Calculated properties

InB3Sb2As2 in R3m, No. 160 by PET-OMAD-S (machine-learned potential) => C44 43.13 GPa, VRH Poisson's ratio 0.273, theoretical Vickers hardness (Hv, empirical model) 7.043 GPa, longitudinal sound velocity vl (polycrystalline) 5.020 km/s, polycrystalline transverse sound velocity 2.804 km/s, elastic Debye temperature θD 348.8 K
GaIn2NSb2 in P3m1, No. 156 by PBEsol => C44 20.33 GPa, VRH Poisson's ratio 0.325, longitudinal sound velocity vl (polycrystalline) 3.765 km/s, polycrystalline transverse sound velocity 1.919 km/s, elastic Debye temperature θD 217.3 K
CaSr2O3 in P-3m1, No. 164 by rigid-ion Morse (force field) => C44 65.93 GPa, VRH Poisson's ratio 0.270, longitudinal sound velocity vl (polycrystalline) 5.742 km/s, polycrystalline transverse sound velocity 3.224 km/s, elastic Debye temperature θD 425.9 K
SnCuRuMg in F-43m, No. 216 by HSE03 => C44 81.87 GPa, VRH Poisson's ratio 0.370